Simulation summary

HSE06 on r2SCAN+rVV10 geometries run on tetragonal (P42/nmc) ZrO2 with La on 6.25% of the cation sites and Cl on 3.12% of the anion sites, stress-free, one quasi-random Zr30La2O62Cl2 cell (remark: not checked against measurements; the tetragonal cell is distorted, and is tetragonal only on average) finished: highest occupied electronic level measured from that of the polar Pca2_1 structure, with energies lined up at the anions = 0.12 eV, conduction-band-minimum shift from the polar Pca21 phase's value, anion-aligned = 0.05 eV